We ran a collision-limit estimate on r²SCAN-D4//PBE0-D3(BJ) on the gas-phase reaction Nb(NEtMe)5 → Nb(NEtMe)4 + NEtMe (remark: not checked against measurements) and found that its log10 of an upper bound on the high-pressure rate constant in s⁻¹ (200 °C) is -0.3, its log10 of an upper bound on the high-pressure rate constant in s⁻¹ (300 °C) is 3.6 and its log10 of an upper bound on the high-pressure rate constant in s⁻¹ (400 °C) is 6.2.
We ran a collision-limit estimate on ωB97M-V//PBE0-D3(BJ) on the gas-phase reaction NbI → Nb + I (remark: not checked against measurements; spin-orbit coupling is treated only roughly) and found that its log10 of an upper bound on the high-pressure rate constant in s⁻¹ (200 °C) is -17.7, its log10 of an upper bound on the high-pressure rate constant in s⁻¹ (300 °C) is -12.1 and its log10 of an upper bound on the high-pressure rate constant in s⁻¹ (400 °C) is -8.2.
When the gas-phase reaction ZrCp2(OiPr)2 → ZrCp2(OiPr) + OiPr is calculated with a collision-limit estimate on PBE0-D3(BJ) (remark: not checked against measurements), the log10 of an upper bound on the high-pressure rate constant in s⁻¹ (200 °C) is -21.4, the log10 of an upper bound on the high-pressure rate constant in s⁻¹ (300 °C) is -14.0 and the log10 of an upper bound on the high-pressure rate constant in s⁻¹ (400 °C) is -8.8.
We ran a collision-limit estimate on ωB97M(2)//PBE0-D3(BJ) on the gas-phase reaction Se(OiPr)2 → Se(OiPr) + OiPr (remark: not checked against measurements) and found that its log10 of an upper bound on the high-pressure rate constant in s⁻¹ (200 °C) is -7.7, its log10 of an upper bound on the high-pressure rate constant in s⁻¹ (300 °C) is -2.8 and its log10 of an upper bound on the high-pressure rate constant in s⁻¹ (400 °C) is 0.7.
When the gas-phase reaction GeCl4(PMe3) → GeCl4 + PMe3 is calculated with a collision-limit estimate on ωB97M-V//PBE0-D3(BJ) (remark: not checked against measurements; at the collision or kT/h limit), the log10 of an upper bound on the high-pressure rate constant in s⁻¹ (200 °C) is 13.0.
We ran a collision-limit estimate on ωB97M-V//PBE0-D3(BJ) on the gas-phase reaction NbCl4(hmds) → NbCl4 + hmds (hmds: bis(trimethylsilyl)amido) (remark: not checked against measurements) and found that its log10 of an upper bound on the high-pressure rate constant in s⁻¹ (200 °C) is -10.6, its log10 of an upper bound on the high-pressure rate constant in s⁻¹ (300 °C) is -5.0 and its log10 of an upper bound on the high-pressure rate constant in s⁻¹ (400 °C) is -1.1.
When the gas-phase reaction PtF3 → PtF2 + F is calculated with a collision-limit estimate on CCSD(T)//PBE0-D3(BJ) (remark: not checked against measurements; spin-orbit coupling is treated only roughly), the log10 of an upper bound on the high-pressure rate constant in s⁻¹ (200 °C) is -7.5, the log10 of an upper bound on the high-pressure rate constant in s⁻¹ (300 °C) is -3.5 and the log10 of an upper bound on the high-pressure rate constant in s⁻¹ (400 °C) is -0.7.
When the gas-phase reaction Ti(NMe2)3(NSi2H6) → Ti(NMe2)3 + NSi2H6 (NSi2H6: disilylamido) is calculated with a collision-limit estimate on r²SCAN-D4//PBE0-D3(BJ) (remark: not checked against measurements), the log10 of an upper bound on the high-pressure rate constant in s⁻¹ (200 °C) is -26.1, the log10 of an upper bound on the high-pressure rate constant in s⁻¹ (300 °C) is -18.1 and the log10 of an upper bound on the high-pressure rate constant in s⁻¹ (400 °C) is -12.5.
We ran a collision-limit estimate on r²SCAN-D4//PBE0-D3(BJ) on the gas-phase reaction Ni(CO)3(py) → Ni(CO)3 + pyridine (py: pyridine) (remark: not checked against measurements) and found that its log10 of an upper bound on the high-pressure rate constant in s⁻¹ (200 °C) is 7.3, its log10 of an upper bound on the high-pressure rate constant in s⁻¹ (300 °C) is 9.1 and its log10 of an upper bound on the high-pressure rate constant in s⁻¹ (400 °C) is 10.4.
We ran a collision-limit estimate on ωB97M(2)//PBE0-D3(BJ) on the gas-phase reaction IrCp(CO)(PEt3) → IrCp(PEt3) + CO (remark: not checked against measurements; a species has a lower, rearranged form) and found that its log10 of an upper bound on the high-pressure rate constant in s⁻¹ (200 °C) is -15.6, its log10 of an upper bound on the high-pressure rate constant in s⁻¹ (300 °C) is -9.5 and its log10 of an upper bound on the high-pressure rate constant in s⁻¹ (400 °C) is -5.2.
We ran a collision-limit estimate on r²SCAN-D4//PBE0-D3(BJ) on the gas-phase reaction MnCp(vtms)(CO)2 → MnCp(CO)2 + SiMe3(vinyl) (vtms: vinyltrimethylsilane) (remark: not checked against measurements; a ground state's spin is unsure) and found that its log10 of an upper bound on the high-pressure rate constant in s⁻¹ (200 °C) is 5.0, its log10 of an upper bound on the high-pressure rate constant in s⁻¹ (300 °C) is 7.8 and its log10 of an upper bound on the high-pressure rate constant in s⁻¹ (400 °C) is 9.8.
When the gas-phase reaction ScCp2(iBu) → ScCp2 + iBu is calculated with a collision-limit estimate on CCSD(T)//PBE0-D3(BJ) (remark: not checked against measurements), the log10 of an upper bound on the high-pressure rate constant in s⁻¹ (200 °C) is -7.9, the log10 of an upper bound on the high-pressure rate constant in s⁻¹ (300 °C) is -2.8 and the log10 of an upper bound on the high-pressure rate constant in s⁻¹ (400 °C) is 0.7.
When the gas-phase reaction CF2 → CF + F is calculated with a collision-limit estimate on r²SCAN-D4//PBE0-D3(BJ) (remark: not checked against measurements), the log10 of an upper bound on the high-pressure rate constant in s⁻¹ (200 °C) is -39.7, the log10 of an upper bound on the high-pressure rate constant in s⁻¹ (300 °C) is -29.8 and the log10 of an upper bound on the high-pressure rate constant in s⁻¹ (400 °C) is -22.9.
When the gas-phase reaction [Zn(OEt)2]2 → 2 Zn(OEt)2 is calculated with a collision-limit estimate on CCSD(T)//PBE0-D3(BJ) (remark: not checked against measurements), the log10 of an upper bound on the high-pressure rate constant in s⁻¹ (200 °C) is -1.5, the log10 of an upper bound on the high-pressure rate constant in s⁻¹ (300 °C) is 2.2 and the log10 of an upper bound on the high-pressure rate constant in s⁻¹ (400 °C) is 4.8.
When the gas-phase reaction CoEt(CO)4 → Co(CO)4 + Et is calculated with a collision-limit estimate on CCSD(T)//PBE0-D3(BJ) (remark: not checked against measurements; a large T1 diagnostic), the log10 of an upper bound on the high-pressure rate constant in s⁻¹ (200 °C) is 0.4, the log10 of an upper bound on the high-pressure rate constant in s⁻¹ (300 °C) is 3.9 and the log10 of an upper bound on the high-pressure rate constant in s⁻¹ (400 °C) is 6.3.
When the gas-phase reaction MoO2Cl2 → MoOCl2 + O is calculated with a collision-limit estimate on PBE0-D3(BJ) (remark: not checked against measurements), the log10 of an upper bound on the high-pressure rate constant in s⁻¹ (200 °C) is -44.8, the log10 of an upper bound on the high-pressure rate constant in s⁻¹ (300 °C) is -33.8 and the log10 of an upper bound on the high-pressure rate constant in s⁻¹ (400 °C) is -26.1.
When the gas-phase reaction AlF3(PMe3) → AlF3 + PMe3 is calculated with a collision-limit estimate on PBE0-D3(BJ) (remark: not checked against measurements), the log10 of an upper bound on the high-pressure rate constant in s⁻¹ (200 °C) is 0.5, the log10 of an upper bound on the high-pressure rate constant in s⁻¹ (300 °C) is 3.5 and the log10 of an upper bound on the high-pressure rate constant in s⁻¹ (400 °C) is 5.6.
We ran a collision-limit estimate on ωB97M-V//PBE0-D3(BJ) on the gas-phase reaction SnCl3(OH) → SnCl3 + OH (remark: not checked against measurements) and found that its log10 of an upper bound on the high-pressure rate constant in s⁻¹ (200 °C) is -21.8, its log10 of an upper bound on the high-pressure rate constant in s⁻¹ (300 °C) is -15.0 and its log10 of an upper bound on the high-pressure rate constant in s⁻¹ (400 °C) is -10.2.
We ran a collision-limit estimate on ωB97M(2)//PBE0-D3(BJ) on the gas-phase reaction Rh(C5Me5)(CO)2 → Rh(C5Me5)(CO) + CO (remark: not checked against measurements; a ground state's spin is unsure) and found that its log10 of an upper bound on the high-pressure rate constant in s⁻¹ (200 °C) is -7.3, its log10 of an upper bound on the high-pressure rate constant in s⁻¹ (300 °C) is -2.8 and its log10 of an upper bound on the high-pressure rate constant in s⁻¹ (400 °C) is 0.3.
We ran a collision-limit estimate on ωB97M(2)//PBE0-D3(BJ) on the gas-phase reaction Ti(NMe2)3(iPr-amd) → Ti(NMe2)3 + iPr-amd (iPr-amd: N,N'-diisopropylacetamidinato) (remark: not checked against measurements) and found that its log10 of an upper bound on the high-pressure rate constant in s⁻¹ (200 °C) is -22.4, its log10 of an upper bound on the high-pressure rate constant in s⁻¹ (300 °C) is -14.7 and its log10 of an upper bound on the high-pressure rate constant in s⁻¹ (400 °C) is -9.4.
When the gas-phase reaction SiCl3(Me-amd) → SiCl3 + Me-amd (Me-amd: N,N'-dimethylacetamidinato) is calculated with a collision-limit estimate on r²SCAN-D4//PBE0-D3(BJ) (remark: not checked against measurements), the log10 of an upper bound on the high-pressure rate constant in s⁻¹ (200 °C) is -22.3, the log10 of an upper bound on the high-pressure rate constant in s⁻¹ (300 °C) is -14.9 and the log10 of an upper bound on the high-pressure rate constant in s⁻¹ (400 °C) is -9.6.
We ran a collision-limit estimate on ωB97M-V//PBE0-D3(BJ) on the gas-phase reaction [Ti(NH2)4]2 → 2 Ti(NH2)4 (remark: not checked against measurements; unsure, as CCSD(T) disagrees) and found that its log10 of an upper bound on the high-pressure rate constant in s⁻¹ (200 °C) is 10.6 and its log10 of an upper bound on the high-pressure rate constant in s⁻¹ (300 °C) is 12.5.
We ran a collision-limit estimate on ωB97M-V//PBE0-D3(BJ) on the gas-phase reaction Ir(MeCp)(CO)2 → Ir(MeCp)(CO) + CO (remark: not checked against measurements; a ground state's spin is unsure) and found that its log10 of an upper bound on the high-pressure rate constant in s⁻¹ (200 °C) is -11.2, its log10 of an upper bound on the high-pressure rate constant in s⁻¹ (300 °C) is -6.0 and its log10 of an upper bound on the high-pressure rate constant in s⁻¹ (400 °C) is -2.4.
We ran a collision-limit estimate on ωB97M(2)//PBE0-D3(BJ) on the gas-phase reaction IrCp(CO)2 → Ir(CO)2 + Cp (remark: not checked against measurements; far from the other functionals; spin-orbit coupling is treated only roughly) and found that its log10 of an upper bound on the high-pressure rate constant in s⁻¹ (200 °C) is -28.2, its log10 of an upper bound on the high-pressure rate constant in s⁻¹ (300 °C) is -19.9 and its log10 of an upper bound on the high-pressure rate constant in s⁻¹ (400 °C) is -14.1.
When the gas-phase reaction Zr(NH2)3(NMe2) → Zr(NH2)2(NMe2) + NH2 is calculated with a collision-limit estimate on ωB97M(2)//PBE0-D3(BJ) (remark: not checked against measurements), the log10 of an upper bound on the high-pressure rate constant in s⁻¹ (200 °C) is -27.9, the log10 of an upper bound on the high-pressure rate constant in s⁻¹ (300 °C) is -19.9 and the log10 of an upper bound on the high-pressure rate constant in s⁻¹ (400 °C) is -14.4.
When the gas-phase reaction Co(MeCp)(cod) → Co(MeCp) + cod (cod: 1,5-cyclooctadiene) is calculated with a collision-limit estimate on r²SCAN-D4//PBE0-D3(BJ) (remark: not checked against measurements), the log10 of an upper bound on the high-pressure rate constant in s⁻¹ (200 °C) is -15.5, the log10 of an upper bound on the high-pressure rate constant in s⁻¹ (300 °C) is -9.1 and the log10 of an upper bound on the high-pressure rate constant in s⁻¹ (400 °C) is -4.6.
When the gas-phase reaction Ta(OH)4 → Ta(OH)3 + OH is calculated with a collision-limit estimate on ωB97M-V//PBE0-D3(BJ) (remark: not checked against measurements), the log10 of an upper bound on the high-pressure rate constant in s⁻¹ (200 °C) is -29.5, the log10 of an upper bound on the high-pressure rate constant in s⁻¹ (300 °C) is -21.3 and the log10 of an upper bound on the high-pressure rate constant in s⁻¹ (400 °C) is -15.6.
We ran a collision-limit estimate on PBE0-D3(BJ) on the gas-phase reaction [GaF3]2 → 2 GaF3 (remark: not checked against measurements) and found that its log10 of an upper bound on the high-pressure rate constant in s⁻¹ (200 °C) is 0.5, its log10 of an upper bound on the high-pressure rate constant in s⁻¹ (300 °C) is 3.6 and its log10 of an upper bound on the high-pressure rate constant in s⁻¹ (400 °C) is 5.7.
We ran a collision-limit estimate on PBE0-D3(BJ) on the gas-phase reaction [ZnH(NH2)]2 → 2 ZnH(NH2) (remark: not checked against measurements) and found that its log10 of an upper bound on the high-pressure rate constant in s⁻¹ (200 °C) is 3.7, its log10 of an upper bound on the high-pressure rate constant in s⁻¹ (300 °C) is 6.2 and its log10 of an upper bound on the high-pressure rate constant in s⁻¹ (400 °C) is 8.0.
We ran a collision-limit estimate on PBE0-D3(BJ) on the gas-phase reaction [CdH2]2 → 2 CdH2 (remark: not checked against measurements; the dimer is a loose pair) and found that its log10 of an upper bound on the high-pressure rate constant in s⁻¹ (200 °C) is 11.5, its log10 of an upper bound on the high-pressure rate constant in s⁻¹ (300 °C) is 12.1 and its log10 of an upper bound on the high-pressure rate constant in s⁻¹ (400 °C) is 12.4.
We ran a collision-limit estimate on r²SCAN-D4//PBE0-D3(BJ) on the gas-phase reaction HfCl3(acac) → HfCl3 + acac (acac: acetylacetonato) (remark: not checked against measurements) and found that its log10 of an upper bound on the high-pressure rate constant in s⁻¹ (200 °C) is -37.2, its log10 of an upper bound on the high-pressure rate constant in s⁻¹ (300 °C) is -27.2 and its log10 of an upper bound on the high-pressure rate constant in s⁻¹ (400 °C) is -20.2.
We ran a collision-limit estimate on ωB97M(2)//PBE0-D3(BJ) on the gas-phase reaction Ga(dmamp) → Ga + dmamp (dmamp: 1-dimethylamino-2-methyl-2-propoxo) (remark: not checked against measurements) and found that its log10 of an upper bound on the high-pressure rate constant in s⁻¹ (200 °C) is -31.2, its log10 of an upper bound on the high-pressure rate constant in s⁻¹ (300 °C) is -22.7 and its log10 of an upper bound on the high-pressure rate constant in s⁻¹ (400 °C) is -16.7.